We ran r2SCAN+D3(BJ) on the (112̄0) face of BaCdOS in P6₃mc, #186 (film thickness 6.3 Å) and found that its ionization potential (IP) is 4.79 eV.

When the (11-20) surface of RaWF6 in R-3m (3.8 Å film) is calculated with HSE06, the ionization potential (IP) is 4.23 eV.

When the (10-11) surface of CaZn2Bi2 in P-3m1 (3.5 Å film) is calculated with PBEsol, the ionization potential (IP) is 4.07 eV.

When the (112̄0) face of B₂Ga₃P₃Sb₂ in R3m, #160 (film thickness 7.5 Å) is calculated with LDA, the ionization potential (IP) is 5.08 eV.